First-principles data

Mo(C6H6)2 adsorbed on Mo(110) with a precoverage of 1.7 C6H6 nm⁻², 1.75 nm² of surface per periodic cell
functional: rev-vdW-DF2
remark: this method missed its lab check on clean surfaces
binding energy to the surface (negative if bound): -1.54 eV
ΔΔE_ads vs. clean surface (positive = weaker binding): 0.49 eV

(2,4-dimethylpentadienyl)(ethylcyclopentadienyl)ruthenium adsorbed on TiN(111), with a full layer of NH in the places of the next N, molecular adsorption, coverage 1.08 nm⁻²
functional: rev-vdW-DF2
remark: not checked against measurements; an idealized termination
ΔE_ads (negative means binding): -0.78 eV

HCl/β-Si3N4(10-10) with 4.5 NH2 and 4.5 NH per nm², molecular adsorption, coverage 0.76 nm⁻²
functional: RPA@PBEsol//r²SCAN+rVV10
remark: not checked against measurements; at best metastable, as a reacted form is lower in r2SCAN+rVV10
ΔE_ads (negative means binding): -0.13 eV

aniline adsorbed on amorphous SiO2 with 4.1 Si-CH3 per nm², molecular adsorption, coverage 0.69 nm⁻²
functional: RPA+rSE@PBEsol//r²SCAN+rVV10
remark: not checked against measurements; one small patch, and a learned potential made the glass
ΔE_ads (negative means binding): -0.75 eV

H2 on the bare p(2×2)-reconstructed Ge(100) surface with buckled dimers, molecular adsorption, coverage 0.78 nm⁻²
functional: ωB97M-V//r²SCAN+rVV10
remark: the same calculation in r2SCAN+rVV10 missed its lab check
ΔE_ads (negative means binding): -0.11 eV

CH3F/Si(100)-(2×1)-Cl (one Cl bonded to each dimer atom), molecular adsorption, coverage 0.85 nm⁻²
functional: rev-vdW-DF2//r²SCAN+rVV10
remark: not checked against measurements
ΔE_ads (negative means binding): -0.14 eV

NO2 adsorbed on hydroxylated α-Al2O3(0001), with 15.3 bridging OH per nm², coverage 0.73 per nm², intact
functional: r²SCAN+rVV10
remark: not checked against measurements
ΔE_ads (negative means binding): -0.37 eV

TiBr3 adsorbed on the Al-terminated (110) surface of γ-TiAl
functional: RPBE//rev-vdW-DF2
remark: the same calculation in rev-vdW-DF2 missed its lab check; may include the slab's own magnetism
binding energy to the surface (negative if bound): -1.80 eV
formation energy relative to Ti(s), HBr(g) and H2(g): -4.70 eV